1. amorphous mixed oxide of indium, gallium and zinc in the atomic proportions 1:1:2, Ga atom (neighbours O at 1.89, 1.96 and 2.20 Å; H at 1.79 Å; nearest metal Ga at 2.83 Å; 1.79 Å from the defect) with the most spin in its sphere at an O vacancy holding one H (charge 0; as H on metal; the missing O was bonded to 1 In, 1 Ga and 1 Zn; nearest metals In at 2.0 Å, Zn at 2.2 Å, Ga at 2.4 Å, Zn at 3.1 Å and Zn at 3.2 Å): LAK on r2SCAN geometries (remark: not checked against measurements; a learned potential made the glass; it may ionize in a larger cell; the isotropic part lacks core polarization; this form is never the stable one in HSE06) a_iso for ⁶⁹Ga 3771 MHz, smallest-magnitude principal component of the ⁶⁹Ga HFC tensor 3712 MHz, principal ⁶⁹Ga HFCC (middle in magnitude) 3719 MHz, ⁶⁹Ga hyperfine coupling Azz (largest-magnitude principal value) 3884 MHz